Compound  Space group  Case  Theory  Remark  Highest phonon wavenumber at q = 0 (without LO–TO splitting) [cm^-1]
ScAlO3  #12  (001) biaxial strain, ε = -0.8%  DFT (PBEsol)  without LO-TO splitting  775
NbWTe4  -  freestanding sheet, under an in-plane biaxial strain of +1.5%  DFT (PBE)  without LO-TO splitting  250
Nb3V2N5  #12  -  PET-OMat-S (machine-learned potential)  not the ground state; without LO-TO splitting  577
Cs2InYBr6  #225  constrained to the Cs2NaYBr6 lattice  DFT (PBEsol)  without LO-TO splitting  217